[DFT-r2SCAN] amorphous InGaO_x (In/Ga = 1/2), O vacancy holding one H (charge 0; as H on metal; the missing O was bonded to 4 In; nearest metals In at 2.0 Å, In at 2.3 Å, In at 2.4 Å, Ga at 3.4 Å and Ga at 3.6 Å) (remark: not checked against measurements; a learned potential made the glass; it may ionize in a larger cell; this form is never the stable one in HSE06): standard deviation of the whole ESR pattern from In, Ga and H hyperfine splittings = 322.8 mT, standard deviation of the whole ESR pattern from In, Ga and H hyperfine splittings (without the nucleus that adds most) = 73.4 mT, participation ratio of the spin (as a share of a cell of about 180 atoms) = 0.151
[LAK on r2SCAN geometries] amorphous InGaZnO4 of low density (5.24 g/cm³), O vacancy holding one H (charge 0; as H on metal; the missing O was bonded to 2 In and 1 Ga; nearest metals Ga at 1.9 Å, In at 2.3 Å, In at 2.4 Å, In at 2.9 Å and Ga at 3.2 Å) (remark: not checked against measurements; a learned potential made the glass; this form is never the stable one in HSE06): standard deviation of the whole ESR pattern from In, Ga and H hyperfine splittings = 722.4 mT, standard deviation of the whole ESR pattern from In, Ga and H hyperfine splittings (without the nucleus that adds most) = 16.1 mT, participation ratio of the spin (as a share of a cell of about 170 atoms) = 0.032
[DFT-r2SCAN] amorphous In-Ga-Zn oxide (In:Ga:Zn = 5:1:6), O vacancy with one H 2.7 Å away (charge 0; as H on metal; the missing O was bonded to 2 In and 2 Zn; the metals nearest to the vacant site are In at 2.0 Å, Zn at 2.0 Å, In at 2.2 Å, Zn at 2.7 Å and Ga at 3.6 Å) (remark: not checked against measurements; a learned potential made the glass; this form is never the stable one in HSE06): standard deviation of the whole ESR pattern from In, Ga and H hyperfine splittings = 478.1 mT, standard deviation of the whole ESR pattern from In, Ga and H hyperfine splittings (without the nucleus that adds most) = 14.3 mT, participation ratio of the spin (as a share of a cell of about 160 atoms) = 0.031
[LAK on r2SCAN geometries] amorphous InGaO_x (In/Ga = 1/1), O vacancy holding one H (charge 0; with one electron trapped on metals) (remark: not checked against measurements; a learned potential made the glass; such forms are almost never the stable ones; some sites may ionize in a larger cell; some sites have a separate and much higher structure than the next lower charge's): standard deviation of the whole ESR pattern from In, Ga and H hyperfine splittings (mean over 12 sites) = 394.8 mT, standard deviation of the whole ESR pattern from In, Ga and H hyperfine splittings (lowest of 12 sites) = 92.5 mT, standard deviation of the whole ESR pattern from In, Ga and H hyperfine splittings (highest of 12 sites) = 824.3 mT, scatter (1σ) of the standard deviation of the whole ESR pattern from In, Ga and H hyperfine splittings (over 12 sites) = 293.7 mT
[HSE06 on r2SCAN geometries] amorphous In-Ga-Zn-O (In:Ga:Zn = 3:2:1), O vacancy with one H 2.8 Å away (charge 0; as H on metal; the missing O was bonded to 1 In, 1 Ga and 2 Zn; the metals nearest to the vacant site are Ga at 2.0 Å, In at 2.0 Å, Zn at 2.2 Å, Zn at 2.5 Å and In at 3.6 Å) (remark: not checked against measurements; a learned potential made the glass; it may ionize in a larger cell; this form is never the stable one in HSE06): standard deviation of the whole ESR pattern from In, Ga and H hyperfine splittings = 230.2 mT, standard deviation of the whole ESR pattern from In, Ga and H hyperfine splittings (without the nucleus that adds most) = 32.1 mT, participation ratio of the spin (as a share of a cell of about 170 atoms) = 0.052
[LAK on r2SCAN geometries] amorphous In-Zn oxide (In:Zn = 2:1), O vacancy with one H 3.6 Å away (charge 0; as H on metal; the missing O was bonded to 3 In; the metals nearest to the vacant site are In at 2.0 Å, In at 2.0 Å, In at 2.7 Å, In at 3.4 Å and In at 3.5 Å) (remark: not checked against measurements; a learned potential made the glass; it may ionize in a larger cell; this form is never the stable one in HSE06): standard deviation of the whole ESR pattern from In, Ga and H hyperfine splittings = 268.1 mT, standard deviation of the whole ESR pattern from In, Ga and H hyperfine splittings (without the nucleus that adds most) = 63.3 mT, participation ratio of the spin (as a share of a cell of about 170 atoms) = 0.052